bare Ru(0001) surface, reaction Ru(C6H6)(chd) → Ru(chd)* + C6H6* (Ru(C6H6)(chd) = (benzene)(1,3-cyclohexadiene)ruthenium) at a full inhibitor layer of butanethiol (bound by BuSH → C4H9S* + ½ H2; 5.7 per nm²), 1.57 nm² cell, gas at 10 Pa by transition-state theory on r2SCAN+rVV10 (remark: not checked against measurements; a surface atom is drawn up, over an unknown barrier; from a constrained structure, not a true saddle; the final products' energy is unknown; the top may be a constrained point on the way into the layer; with estimated vibrations) => log₁₀ of the net reaction rate per surface site (s⁻¹) at 150 °C, side reactions ignored -80.8, log₁₀ of the net reaction rate per surface site (s⁻¹) at 250 °C, side reactions ignored -65.6, log₁₀ of the net reaction rate per surface site (s⁻¹) at 350 °C, side reactions ignored -55.3
bare W(110) surface, reaction HfCl4 → HfCl3* + Cl* at a full inhibitor layer of HCOOH (bound by HCOOH → CHO2* + ½ H2; 7.4 per nm²), 1.48 nm² cell, gas at 10 Pa by transition-state theory on rev-vdW-DF2//r2SCAN+rVV10 (remark: not checked against measurements; the inhibitors move aside, over an unknown barrier; the product can fall back, so it assumes a further step that takes 1 s; with estimated vibrations) => log₁₀ of the net reaction rate per surface site (s⁻¹) at 150 °C, side reactions ignored -7.2, log₁₀ of the net reaction rate per surface site (s⁻¹) at 250 °C, side reactions ignored -6.8, log₁₀ of the net reaction rate per surface site (s⁻¹) at 350 °C, side reactions ignored -7.9
amorphous HfO2 with 6.7 OH per nm², reaction O-H* + HfI4 → O-HfI3* + HI at a full inhibitor layer of bis(dimethylamino)dimethylsilane (bound by SiMe2(NMe2)2 + H* → SiC4H12N* + C2H7N; 1.7 per nm²), less one molecule per cell,, 1.19 nm² cell, gas at 10 Pa by transition-state theory on r2SCAN+rVV10 (remark: not checked against measurements; from a constrained structure, not a true saddle; one patch of a glass that a learned potential made; other bonds change too; the top may be a constrained point on the way into the layer; with estimated vibrations) => log₁₀ of the net reaction rate per surface site (s⁻¹) at 150 °C, side reactions ignored 4.0, log₁₀ of the net reaction rate per surface site (s⁻¹) at 250 °C, side reactions ignored 3.9, log₁₀ of the net reaction rate per surface site (s⁻¹) at 350 °C, side reactions ignored 3.9
OH-terminated amorphous SiO₂ (4.1 OH nm⁻²), reaction O-[C4H12NSi]* + WF6 → O-WF5* + [C4H12NSi]F at a full inhibitor layer of bis(dimethylamino)dimethylsilane (bound by SiMe2(NMe2)2 + H* → SiC4H12N* + C2H7N; 2.1 per nm²), 1.45 nm² cell, gas at 10 Pa by transition-state theory on optB88-vdW//r2SCAN+rVV10 (remark: not checked against measurements; one patch of a glass that a learned potential made; the slab has a lower form; with estimated vibrations) => log₁₀ of the net reaction rate per surface site (s⁻¹) at 250 °C, side reactions ignored -12.7, log₁₀ of the net reaction rate per surface site (s⁻¹) at 400 °C, side reactions ignored -10.1, log₁₀ of the net reaction rate per surface site (s⁻¹) at 550 °C, side reactions ignored -8.5
O-covered TiN(111) (1 ML O in the sites the next N layer would occupy), 1/3 of the O carrying H, reaction OH* + Hacac → acac* + H2O (Hacac = acetylacetone (enol)), 0.93 nm² cell, gas at 10 Pa by transition-state theory on r2SCAN+rVV10 (remark: this method missed its lab check on sticking probabilities; a higher saddle may lie on the way) => log₁₀ of the net reaction rate per surface site (s⁻¹) at 150 °C, side reactions ignored -24.6, log₁₀ of the net reaction rate per surface site (s⁻¹) at 250 °C, side reactions ignored -20.0, log₁₀ of the net reaction rate per surface site (s⁻¹) at 350 °C, side reactions ignored -16.9, log₁₀ of the net reaction rate per surface site (s⁻¹) at 450 °C, side reactions ignored -14.6
amorphous Si₃N₄ with 4.3×10¹⁴ cm⁻² NH₂ and 4.3×10¹⁴ cm⁻² NH, reaction N-H* + MoO2(acac)2 → N-MoO2(acac)* + Hacac (MoO2(acac)2 = bis(acetylacetonato)dioxomolybdenum), 2.33 nm² cell, gas at 10 Pa by transition-state theory on r2SCAN+rVV10 (remark: this method missed its lab check on sticking probabilities; a lower path may exist; its edge-sharing tetrahedra may be unusually reactive; one patch of a glass that a learned potential made; the slab has a lower form) => log₁₀ of the net reaction rate per surface site (s⁻¹) at 150 °C, side reactions ignored 3.0, log₁₀ of the net reaction rate per surface site (s⁻¹) at 250 °C, side reactions ignored 1.9, log₁₀ of the net reaction rate per surface site (s⁻¹) at 350 °C, side reactions ignored 1.1, log₁₀ of the net reaction rate per surface site (s⁻¹) at 450 °C, side reactions ignored 0.6
OH-terminated amorphous Ta₂O₅ (4.7 OH nm⁻²), reaction BuPO3H2 → PC4H10O3* + H* (BuPO3H2 = butylphosphonic acid), 1.27 nm² cell, gas at 10 Pa by transition-state theory on rev-vdW-DF2//r2SCAN+rVV10 (remark: this method missed its lab check on sticking probabilities; a higher saddle may lie on the way; no saddle was found; one patch of a glass that a learned potential made; the product can fall back, so it assumes a further step that takes 1 s; the slab has a lower form) => log₁₀ of the net reaction rate per surface site (s⁻¹) at 150 °C, side reactions ignored 4.3, log₁₀ of the net reaction rate per surface site (s⁻¹) at 250 °C, side reactions ignored 4.3, log₁₀ of the net reaction rate per surface site (s⁻¹) at 350 °C, side reactions ignored 2.1, log₁₀ of the net reaction rate per surface site (s⁻¹) at 450 °C, side reactions ignored -0.5
OH-terminated amorphous Al₂O₃ (7.2 OH nm⁻²), reaction MoCl5 → MoCl4* + Cl* at a full inhibitor layer of ethanethiol (bound by EtSH + OH* → C2H5S* + H2O; 4.5 per nm²), 1.11 nm² cell, gas at 10 Pa by transition-state theory on r2SCAN+rVV10 (remark: not checked against measurements; a surface atom is drawn up, over an unknown barrier; from a constrained structure, not a true saddle; one patch of a glass that a learned potential made; the product can fall back, so it assumes a further step that takes 1 s; the slab has a lower form; with estimated vibrations) => log₁₀ of the net reaction rate per surface site (s⁻¹) at 250 °C, side reactions ignored -13.6, log₁₀ of the net reaction rate per surface site (s⁻¹) at 400 °C, side reactions ignored -11.9, log₁₀ of the net reaction rate per surface site (s⁻¹) at 550 °C, side reactions ignored -12.2
amorphous TiO2 with 4.1 OH per nm², reaction O-[C5H13O2Si]* + HfCl4 → O-HfCl3* + [C5H13O2Si]Cl* at a full inhibitor layer of trimethoxy(propyl)silane (bound by Si(nPr)(OMe)3 + H* → SiC5H13O2* + CH4O; 2.0 per nm²), 1.46 nm² cell, gas at 10 Pa by transition-state theory on r2SCAN+rVV10 (remark: not checked against measurements; from a constrained structure, not a true saddle; one patch of a glass that a learned potential made; the product can fall back, so it assumes a further step that takes 1 s; the top may be a constrained point on the way into the layer; with estimated vibrations) => log₁₀ of the net reaction rate per surface site (s⁻¹) at 150 °C, side reactions ignored -11.1, log₁₀ of the net reaction rate per surface site (s⁻¹) at 250 °C, side reactions ignored -9.7, log₁₀ of the net reaction rate per surface site (s⁻¹) at 350 °C, side reactions ignored -10.4